DFT results

Crystal	Case	Functional	Remark	Mean In nearest-neighbour bond length [Å]	d_min(In–NN) [Å]	d_max(In–NN) [Å]	Displacement Δr of In relative to the host lattice site [Å]	Average first-shell distance around the replaced atom in the undoped lattice [Å]
Pmc21 MgZnO2 doped with 1.3×10^21 cm^-3 In on Zn sites (6.25% substitution)	ordered alloy, periodic array of neutral dopants, at the undoped r2SCAN lattice, site symmetry m	r2SCAN meta-GGA	not checked against measurements	2.083	2.071	2.101	0.04	1.982